Computed values

RPBE//r²SCAN+rVV10 run on otherwise H-covered (000-1) surface of 4H-SiC, reaction SiH2Cl2(g) → SiH2Cl* + Cl* (dissociative adsorption) at two neighbouring top atoms (bare C and bare C), 0.98 nm² supercell (remark: not checked against measurements) finished: energy of the product relative to the separated reactants = -1.76 eV
DFT (r2SCAN) run on amorphous InGaZnO4, Zn atom (bonded to 4 O at 1.92 to 2.11 Å), defect-free, quenched sample 1 (remark: such values missed their lab check; a learned potential made the glass) finished: electric quadrupole interaction constant C_Q(⁶⁷Zn) = 16.6 MHz, EFG asymmetry parameter η = 0.57
scalar-relativistic LDA run on isolated system of one neutral niobium atom and one neutral palladium atom, lowest-energy electronic solution found, head-on encounter, energy as ECM (remark: not checked against measurements) finished: minimum approach distance at an energy of 1 eV = 1.712 angstrom, minimum approach distance at an energy of 3 eV = 1.656 angstrom, minimum approach distance at an energy of 10 eV = 1.530 angstrom, minimum approach distance at an energy of 30 eV = 1.357 angstrom, minimum approach distance at an energy of 100 eV = 1.127 angstrom, minimum approach distance at an energy of 300 eV = 0.909 angstrom
r²SCAN with HSE06 band edges run on zinc-blende ZnSe (F-43m), point defect Na_{i}, optimal growth conditions for doping, Na at -1.11 eV on a chemical-potential scale where the pure element is 0 (remark: a lower state may be missing; not checked against measurements) finished: formation energy E_f of the defect with charge +1 for a Fermi level at the top of the valence band = -0.31 eV, ΔHf (EF = E_VBM + Eg/2) = 0.90 eV
hybrid DFT (HSE06) run on wurtzite AlN, point defect Mn_{Al}, q = +2, 2 unpaired spins finished: Mn self-force constant along the softest principal axis = 26.0 eV/Å², on-site force constant of Mn along the intermediate principal axis = 30.2 eV/Å², on-site force constant of Mn along the stiffest direction = 30.2 eV/Å²
ωB97M-V without VV10//ωB97X-D3(BJ) run on gaseous Rh(EtCp)(C2H4), name: (ethylcyclopentadienyl)(ethylene)rhodium finished: dipole moment μ = 1.02 D
DFT (PBEsol) run on Mn_4 on one layer of hexagonal BN (h-BN), lowest-lying isomer found, unreacted with the support (remark: the same calculation in r2SCAN+rVV10 missed its lab check; the flat form may be barely stable, or a saddle; its magnetic state differs between methods) finished: binding energy per atom relative to isolated adatoms (positive = bound) = 1.38 eV, energy to remove one atom from the cluster as an isolated adatom = 2.40 eV, mean adsorption energy per atom relative to free atoms (positive = exothermic) = 1.46 eV, E_frag (2 + 2 atoms, fragments adsorbed) = 2.47 eV
HSE06 (partly with r²SCAN force constants) + T-matrix and Boltzmann transport run on zinc-blende AlAs (F-43m), point defect Fe_{Al}, charge state 0, 5 unpaired spins (remark: the same calculation in r2SCAN missed its lab check; leaves out scattering by the defect's spin or reorientation) finished: phonon thermal conductivity at 300 K and a defect density of 1 × 10¹⁷ cm⁻³ = 100 W/(m K), phonon thermal conductivity at 300 K and a defect density of 1 × 10¹⁸ cm⁻³ = 98.7 W/(m K), κL at 300 K with 1 × 10¹⁹ defects/cm³ = 88.2 W/(m K), κL at 300 K with 1 × 10²⁰ defects/cm³ = 52.0 W/(m K), lattice part of the thermal conductivity at 300 K with 1 × 10²¹ defects per cm³ = 19.9 W/(m K)